| compound | space group | system | theory | remark | result |
|---|---|---|---|---|---|
| ordered Hf0.5Zr0.5O2 | Pc | magnesium atom occupying a hafnium lattice site complexed with an yttrium atom occupying a hafnium lattice site (Mg_Hf–Y_Hf), polar orthorhombic phase, Hf and Zr in alternate (001) planes, charge 0, spin 1/2, about C1 symmetry, nucleus: Zr with 7 O at 2.05 to 2.27 Å, 2.09 Å from the atom with the most spin | PBEsol on HSE06 geometries | a lower, rearranged state exists | quadrupole interaction constant eQV_zz/h for zirconium-91 26.4 MHz; spin-up minus spin-down electron count in the atom's Voronoi cell -0.011 electrons |
| monoclinic ZrO2 | P21/c | F on O's site next to N on O's site, charge -1, spin 1/2, on the O site with 4 Zr at a mean 2.21 Å and the O site with 3 Zr at a mean 2.09 Å, about C1 symmetry, nucleus: Zr with 7 O at 2.05 to 2.30 Å, 3.3 Å from the atom with the most spin | DD-PBE0 on HSE06 geometries | not checked against measurements | quadrupole interaction constant eQV_zz/h for zirconium-91 -21.1 MHz |